Relaxed structures from a DFT study of Cd on Si's site at the Lomer edge dislocation in Si (Fd-3m)

They can include metastable forms and reference structures, such as a clean host or a free molecule. Learned potentials proposed many of the starting structures, and made any amorphous part.

The defect in the dipole's cell (CdSi559, charge -2), relaxed in r2SCAN:
560
Lattice="19.118 -19.3038 -1.9265 19.1181 19.3038 1.9234 0 0 15.3992" pbc="T T T"
Si 19.203 -17.247 -0.001
Si 21.218 -15.866 -0.001
Si 17.404 -15.825 0.008
Si 15.894 -11.683 -0.001
Si 19.633 -11.736 -0.001
Si 23.472 -11.731 -0.003
Si 12.126 -11.56 -0.001
Si 25.448 -10.365 -0.003
Si 10.194 -10.295 -0.001
Si 14.049 -10.296 -0.001
Si 17.782 -10.32 -0.001
Si 21.554 -10.342 -0.002
Si 8.273 -6.474 0
Si 12.114 -6.474 -0.001
Si 15.825 -6.311 -0.001
Si 19.531 -6.193 -0.001
Si 23.407 -6.157 -0.003
Si 27.366 -6.042 0.026
Si 31.258 -6.043 0.027
Si 10.193 -5.24 0
Si 6.491 -5.025 0
Si 13.897 -5.025 -0.001
Si 17.576 -4.816 -0.002
Si 21.394 -4.805 -0.004
Si 25.298 -4.73 -0.013
Si 33.326 -4.732 -0.013
Si 29.312 -4.625 0.039
Si 9.003 -1.245 0
Si 11.384 -1.246 0
Si 5.415 -0.764 0
Si 14.971 -0.763 -0.001
Si 1.548 -0.706 0.001
Si 18.839 -0.705 0
Si 22.709 -0.66 -0.003
Si 35.915 -0.66 -0.004
Si 26.587 -0.518 -0.009
Si 32.039 -0.518 -0.009
Si 18.846 -18.593 1.922
Si 17.589 -14.476 1.93
Si 21.397 -14.495 1.923
Si 19.537 -13.099 1.927
Si 23.396 -13.135 1.923
Si 15.824 -12.995 1.924
Si 10.194 -9.014 1.924
Si 14.05 -9.011 1.924
Si 17.783 -8.984 1.924
Si 21.555 -8.95 1.922
Si 25.444 -8.948 1.936
Si 29.312 -8.922 1.925
Si 8.262 -7.749 1.925
Si 12.125 -7.749 1.924
Si 15.893 -7.624 1.924
Si 19.626 -7.562 1.923
Si 23.472 -7.566 1.921
Si 27.356 -7.497 1.925
Si 10.193 -3.994 1.924
Si 6.583 -3.723 1.925
Si 13.805 -3.723 1.924
Si 17.388 -3.458 1.923
Si 21.215 -3.433 1.921
Si 25.164 -3.339 1.915
Si 33.461 -3.34 1.916
Si 29.312 -3.156 1.918
Si 8.505 -2.479 1.924
Si 11.882 -2.48 1.925
Si 4.987 -2.099 1.925
Si 15.4 -2.098 1.923
Si 19.196 -2.052 1.923
Si 23.056 -2.017 1.92
Si 35.568 -2.017 1.918
Si 27.057 -1.893 1.9
Si 31.568 -1.894 1.9
Si 7.94 1.897 1.925
Si 12.446 1.896 1.925
Si 3.942 2.023 1.925
Si 16.446 2.024 1.925
Si 20.303 2.057 1.924
Si 24.077 2.119 1.936
Si 34.549 2.12 1.935
Si 27.626 2.47 1.911
Si 30.999 2.469 1.912
Si 10.193 3.113 1.925
Si 6.046 3.345 1.925
Si 14.341 3.344 1.925
Si 18.288 3.438 1.925
Si 22.103 3.477 1.933
Si 25.702 3.716 1.923
Si 32.923 3.716 1.922
Si 29.313 3.988 1.922
Si 8.259 7.488 1.925
Si 12.128 7.488 1.925
Si 16.034 7.571 1.924
Si 19.874 7.567 1.924
Si 23.612 7.621 1.923
Si 27.38 7.744 1.923
Si 10.194 8.934 1.923
Si 14.057 8.938 1.924
Si 17.951 8.961 1.924
Si 21.723 8.984 1.923
Si 25.457 9.007 1.924
Si 23.68 12.993 1.923
Si 16.099 13.146 1.924
Si 19.974 13.11 1.925
Si 18.111 14.499 1.922
Si 21.929 14.487 1.923
Si 19.197 -17.251 3.847
Si 21.212 -15.869 3.846
Si 17.39 -15.84 3.848
Si 15.892 -11.682 3.849
Si 19.635 -11.731 3.848
Si 12.126 -11.558 3.849
Si 10.194 -10.294 3.849
Si 14.049 -10.294 3.849
Si 17.782 -10.32 3.849
Si 21.555 -10.34 3.848
Si 8.273 -6.474 3.85
Si 12.114 -6.473 3.849
Si 15.826 -6.31 3.849
Si 19.532 -6.193 3.848
Si 23.401 -6.164 3.847
Si 27.355 -6.034 3.843
Si 31.269 -6.034 3.843
Si 10.193 -5.24 3.849
Si 6.49 -5.024 3.85
Si 13.898 -5.024 3.849
Si 17.578 -4.816 3.848
Si 21.396 -4.805 3.847
Si 25.292 -4.735 3.844
Si 33.332 -4.735 3.844
Si 9.002 -1.245 3.849
Si 11.384 -1.246 3.849
Si 5.41 -0.766 3.85
Si 14.976 -0.765 3.849
Si 1.539 -0.708 3.849
Si 18.849 -0.708 3.848
Si 22.723 -0.667 3.846
Si 35.901 -0.667 3.845
Si 26.665 -0.553 3.835
Si 31.96 -0.553 3.834
Si 7.545 0.544 3.849
Si 12.841 0.544 3.849
Si 3.603 0.668 3.85
Si 16.784 0.669 3.848
Si 20.659 0.711 3.847
Si 24.53 0.769 3.846
Si 34.096 0.77 3.845
Si 28.12 1.241 3.842
Si 30.505 1.24 3.843
Si 10.193 4.575 3.85
Si 6.171 4.743 3.85
Si 14.216 4.742 3.85
Si 18.109 4.808 3.849
Si 25.61 5.019 3.847
Si 33.014 5.019 3.846
Si 29.313 5.233 3.847
Si 8.232 6.039 3.849
Si 12.155 6.039 3.849
Si 16.109 6.168 3.849
Si 23.682 6.308 3.848
Si 27.393 6.469 3.849
Si 31.232 6.47 3.848
Si 21.723 10.32 3.849
Si 25.456 10.292 3.848
Si 17.951 10.352 3.849
Si 16.034 11.737 3.847
Si 19.879 11.741 3.849
Si 23.613 11.68 3.848
Si 22.117 15.844 3.848
Si 18.29 15.871 3.847
Si 20.309 17.252 3.847
Si 23.466 -11.74 3.853
Si 25.44 -10.378 3.854
Si 29.312 -4.554 3.856
Si 21.918 4.827 3.855
Si 19.97 6.203 3.852
Si 14.062 10.356 3.862
Si 12.15 11.806 3.851
Si 18.847 -18.592 5.774
Si 17.588 -14.476 5.766
Si 21.392 -14.502 5.772
Si 19.536 -13.101 5.769
Si 23.388 -13.145 5.772
Si 15.823 -12.996 5.773
Si 10.194 -9.014 5.775
Si 14.05 -9.01 5.774
Si 17.784 -8.984 5.774
Si 21.555 -8.951 5.773
Si 25.45 -8.934 5.773
Si 29.312 -8.921 5.773
Si 8.262 -7.749 5.775
Si 12.125 -7.748 5.774
Si 15.893 -7.623 5.774
Si 19.628 -7.561 5.773
Si 23.472 -7.565 5.773
Si 27.373 -7.475 5.772
Si 10.193 -3.994 5.774
Si 6.582 -3.722 5.774
Si 13.805 -3.722 5.774
Si 17.39 -3.459 5.773
Si 21.219 -3.434 5.773
Si 25.168 -3.341 5.772
Si 33.457 -3.342 5.773
Si 29.312 -3.115 5.773
Si 8.505 -2.479 5.774
Si 11.882 -2.48 5.774
Si 4.985 -2.099 5.775
Si 15.402 -2.098 5.773
Si 19.199 -2.052 5.773
Si 23.06 -2.018 5.773
Si 35.564 -2.018 5.772
Si 27.061 -1.89 5.773
Si 31.564 -1.89 5.772
Si 7.939 1.895 5.774
Si 12.448 1.895 5.774
Si 3.938 2.022 5.774
Si 16.45 2.022 5.773
Si 20.309 2.053 5.773
Si 24.104 2.097 5.773
Si 34.521 2.098 5.772
Si 27.625 2.47 5.772
Si 31 2.47 5.773
Si 10.193 3.111 5.773
Si 6.043 3.343 5.774
Si 14.343 3.342 5.774
Si 18.293 3.435 5.772
Si 22.117 3.462 5.773
Si 25.704 3.718 5.773
Si 32.92 3.719 5.772
Si 29.313 3.987 5.772
Si 8.258 7.485 5.776
Si 12.129 7.484 5.776
Si 16.04 7.563 5.78
Si 19.872 7.571 5.774
Si 23.614 7.622 5.773
Si 27.381 7.745 5.773
Si 10.194 8.931 5.773
Si 14.065 8.925 5.781
Si 17.951 8.961 5.774
Si 21.724 8.984 5.774
Si 25.457 9.009 5.773
Si 23.679 12.993 5.773
Si 16.105 13.139 5.773
Si 19.973 13.11 5.774
Si 18.109 14.499 5.772
Si 21.926 14.487 5.773
Si 19.202 -17.249 7.699
Si 21.215 -15.869 7.699
Si 17.404 -15.825 7.689
Si 15.893 -11.683 7.699
Si 19.631 -11.737 7.697
Si 23.465 -11.741 7.692
Si 12.126 -11.56 7.699
Si 25.44 -10.379 7.691
Si 10.194 -10.295 7.699
Si 14.049 -10.296 7.698
Si 17.781 -10.321 7.698
Si 21.552 -10.344 7.697
Si 8.273 -6.474 7.7
Si 12.115 -6.473 7.699
Si 15.826 -6.31 7.699
Si 19.532 -6.193 7.698
Si 23.401 -6.163 7.699
Si 27.355 -6.034 7.701
Si 31.27 -6.034 7.702
Si 10.193 -5.24 7.699
Si 6.49 -5.024 7.699
Si 13.898 -5.024 7.699
Si 17.578 -4.816 7.699
Si 21.396 -4.805 7.699
Si 25.292 -4.735 7.702
Si 33.332 -4.735 7.702
Si 29.312 -4.554 7.69
Si 9.002 -1.245 7.699
Si 11.384 -1.246 7.699
Si 5.41 -0.766 7.7
Si 14.976 -0.765 7.698
Si 1.539 -0.708 7.7
Si 18.849 -0.708 7.699
Si 22.723 -0.667 7.7
Si 35.901 -0.666 7.698
Si 26.666 -0.553 7.711
Si 31.96 -0.553 7.71
Si 7.545 0.544 7.699
Si 12.841 0.544 7.699
Si 3.603 0.668 7.7
Si 16.784 0.669 7.699
Si 20.659 0.711 7.699
Si 24.53 0.769 7.7
Si 34.096 0.77 7.699
Si 28.12 1.241 7.702
Si 30.505 1.24 7.703
Si 10.193 4.571 7.699
Si 6.17 4.74 7.699
Si 14.217 4.739 7.699
Si 18.114 4.802 7.698
Si 21.919 4.826 7.692
Si 25.611 5.019 7.699
Si 33.014 5.019 7.699
Si 29.313 5.233 7.698
Si 8.232 6.035 7.699
Si 12.155 6.035 7.699
Si 16.116 6.158 7.699
Si 19.971 6.202 7.695
Si 23.683 6.308 7.698
Si 27.393 6.469 7.697
Si 31.232 6.47 7.696
Si 21.722 10.32 7.698
Si 25.456 10.293 7.698
Si 14.056 10.369 7.699
Si 17.951 10.351 7.7
Si 16.034 11.738 7.699
Si 19.877 11.742 7.699
Si 23.612 11.68 7.698
Si 12.133 11.828 7.699
Si 22.115 15.844 7.699
Si 18.287 15.869 7.699
Si 20.306 17.251 7.698
Si 18.855 -18.593 9.624
Si 17.586 -14.48 9.623
Si 21.397 -14.495 9.623
Si 19.535 -13.103 9.623
Si 23.396 -13.135 9.622
Si 15.824 -12.996 9.624
Si 10.194 -9.015 9.624
Si 14.049 -9.012 9.623
Si 17.783 -8.985 9.623
Si 21.554 -8.952 9.622
Si 25.443 -8.948 9.609
Si 29.312 -8.922 9.62
Si 8.262 -7.75 9.624
Si 12.125 -7.749 9.623
Si 15.892 -7.624 9.623
Si 19.626 -7.562 9.623
Si 23.471 -7.567 9.624
Si 27.355 -7.498 9.62
Si 10.193 -3.994 9.624
Si 6.583 -3.723 9.624
Si 13.805 -3.722 9.624
Si 17.388 -3.458 9.623
Si 21.215 -3.433 9.625
Si 25.164 -3.339 9.63
Si 33.461 -3.34 9.63
Si 29.312 -3.156 9.628
Si 8.505 -2.479 9.624
Si 11.882 -2.48 9.624
Si 4.987 -2.099 9.625
Si 15.4 -2.098 9.623
Si 19.196 -2.052 9.624
Si 23.056 -2.017 9.627
Si 35.568 -2.017 9.626
Si 27.057 -1.894 9.646
Si 31.568 -1.893 9.645
Si 7.94 1.895 9.624
Si 12.446 1.895 9.624
Si 3.941 2.023 9.624
Si 16.446 2.023 9.623
Si 20.304 2.055 9.624
Si 24.078 2.118 9.611
Si 34.549 2.12 9.609
Si 27.627 2.47 9.633
Si 30.999 2.469 9.634
Si 10.193 3.111 9.624
Si 6.045 3.343 9.624
Si 14.341 3.343 9.624
Si 18.29 3.435 9.625
Si 22.103 3.477 9.615
Si 25.702 3.716 9.623
Si 32.923 3.716 9.623
Si 29.313 3.988 9.623
Si 8.258 7.484 9.622
Si 12.129 7.484 9.622
Si 16.04 7.563 9.619
Si 19.876 7.566 9.623
Si 23.613 7.62 9.623
Si 27.381 7.743 9.623
Si 10.194 8.931 9.625
Si 14.065 8.925 9.617
Si 17.953 8.958 9.623
Si 21.724 8.983 9.623
Si 25.457 9.007 9.622
Si 23.679 12.993 9.623
Si 16.105 13.14 9.625
Si 19.973 13.11 9.624
Si 18.109 14.499 9.625
Si 21.926 14.487 9.624
Si 19.203 -17.247 11.548
Si 21.218 -15.866 11.548
Si 17.396 -15.835 11.548
Si 15.894 -11.682 11.549
Si 19.633 -11.736 11.548
Si 23.472 -11.732 11.548
Si 12.126 -11.56 11.549
Si 25.448 -10.365 11.548
Si 10.194 -10.296 11.549
Si 14.049 -10.296 11.548
Si 17.783 -10.32 11.548
Si 21.554 -10.342 11.548
Si 8.273 -6.475 11.549
Si 12.114 -6.474 11.548
Si 15.825 -6.311 11.548
Si 19.531 -6.193 11.547
Si 23.407 -6.158 11.547
Si 27.366 -6.042 11.518
Si 31.258 -6.043 11.518
Si 10.193 -5.241 11.549
Si 6.491 -5.025 11.549
Si 13.897 -5.025 11.548
Si 17.576 -4.816 11.548
Si 21.394 -4.805 11.55
Si 29.312 -4.625 11.507
Si 9.003 -1.245 11.548
Si 11.384 -1.246 11.549
Si 5.415 -0.765 11.549
Si 14.971 -0.764 11.548
Si 1.548 -0.706 11.549
Si 18.839 -0.705 11.548
Si 22.709 -0.661 11.55
Si 35.915 -0.661 11.549
Si 7.548 0.545 11.549
Si 12.838 0.545 11.549
Si 3.609 0.67 11.549
Si 16.778 0.67 11.548
Si 20.65 0.712 11.548
Si 24.499 0.798 11.525
Si 34.127 0.799 11.523
Si 10.193 4.574 11.549
Si 6.172 4.742 11.549
Si 14.216 4.742 11.549
Si 18.109 4.808 11.549
Si 21.921 4.823 11.548
Si 25.609 5.017 11.549
Si 33.016 5.017 11.548
Si 29.313 5.234 11.548
Si 8.232 6.039 11.549
Si 12.155 6.039 11.549
Si 16.109 6.168 11.549
Si 19.971 6.2 11.548
Si 23.682 6.307 11.548
Si 27.392 6.468 11.547
Si 31.233 6.468 11.547
Si 21.723 10.319 11.547
Si 25.456 10.291 11.547
Si 14.062 10.355 11.536
Si 17.951 10.35 11.548
Si 19.879 11.741 11.548
Si 23.613 11.679 11.547
Si 12.15 11.806 11.546
Si 22.117 15.845 11.549
Si 20.309 17.252 11.549
Si 25.298 -4.731 11.558
Si 33.326 -4.732 11.558
Si 26.587 -0.518 11.555
Si 32.039 -0.518 11.553
Si 28.116 1.219 11.551
Si 30.509 1.218 11.552
Si 16.034 11.736 11.55
Si 18.291 15.871 11.55
Si 18.856 -18.591 13.473
Si 17.587 -14.48 13.473
Si 21.397 -14.495 13.473
Si 19.535 -13.102 13.473
Si 23.396 -13.135 13.472
Si 15.824 -12.996 13.473
Si 10.194 -9.015 13.474
Si 14.05 -9.011 13.473
Si 17.785 -8.983 13.473
Si 21.558 -8.949 13.472
Si 25.46 -8.925 13.472
Si 29.312 -8.915 13.472
Si 8.262 -7.75 13.474
Si 12.125 -7.749 13.473
Si 15.893 -7.624 13.473
Si 19.629 -7.561 13.473
Si 23.475 -7.563 13.472
Si 27.379 -7.465 13.472
Si 10.193 -3.995 13.474
Si 6.588 -3.724 13.474
Si 13.8 -3.723 13.473
Si 17.374 -3.459 13.473
Si 21.184 -3.431 13.472
Si 25.114 -3.308 13.472
Si 33.511 -3.31 13.473
Cd 29.316 -2.946 13.472
Si 8.507 -2.479 13.474
Si 11.88 -2.48 13.474
Si 4.995 -2.099 13.475
Si 15.392 -2.098 13.473
Si 19.177 -2.051 13.473
Si 23.019 -2.026 13.473
Si 35.604 -2.027 13.472
Si 26.935 -1.825 13.472
Si 31.692 -1.824 13.472
Si 7.941 1.897 13.474
Si 12.446 1.897 13.474
Si 3.942 2.024 13.474
Si 16.445 2.024 13.473
Si 20.303 2.057 13.473
Si 24.088 2.107 13.473
Si 34.537 2.108 13.472
Si 27.629 2.467 13.472
Si 30.996 2.466 13.473
Si 10.193 3.113 13.474
Si 6.046 3.345 13.474
Si 14.341 3.344 13.474
Si 18.288 3.438 13.474
Si 22.11 3.468 13.473
Si 25.705 3.712 13.473
Si 32.92 3.712 13.472
Si 29.313 3.987 13.472
Si 8.259 7.488 13.474
Si 12.128 7.488 13.474
Si 16.033 7.571 13.474
Si 19.873 7.567 13.473
Si 23.612 7.621 13.473
Si 27.38 7.743 13.473
Si 10.194 8.934 13.475
Si 14.057 8.938 13.474
Si 17.951 8.961 13.474
Si 21.723 8.984 13.473
Si 25.457 9.007 13.473
Si 23.68 12.993 13.472
Si 16.1 13.145 13.474
Si 19.974 13.11 13.473
Si 18.111 14.499 13.476
Si 21.929 14.487 13.474
Si 7.548 0.546 15.399
Si 12.838 0.546 15.399
Si 3.609 0.67 15.4
Si 16.778 0.67 15.399
Si 20.65 0.712 15.398
Si 24.498 0.798 15.421
Si 34.127 0.799 15.42
Si 28.115 1.219 15.393
Si 30.509 1.218 15.394
Si 10.194 4.575 15.399
Si 6.172 4.743 15.399
Si 14.215 4.743 15.399
Si 18.109 4.809 15.399
Si 21.92 4.823 15.399
Si 25.609 5.017 15.396
Si 33.016 5.017 15.396
Si 29.313 5.234 15.397
Si 8.232 6.04 15.399
Si 12.155 6.04 15.399
Si 16.109 6.168 15.399
Si 19.971 6.201 15.399
Si 23.682 6.307 15.397
Si 27.392 6.468 15.398
Si 31.233 6.468 15.397
Si 21.721 10.321 15.398
Si 25.456 10.292 15.398
Si 14.046 10.378 15.399
Si 17.948 10.353 15.399
Si 16.031 11.74 15.399
Si 19.876 11.742 15.398
Si 23.612 11.68 15.398
Si 12.127 11.839 15.399
Si 22.131 15.844 15.398
Si 18.322 15.873 15.398
Si 20.328 17.253 15.398
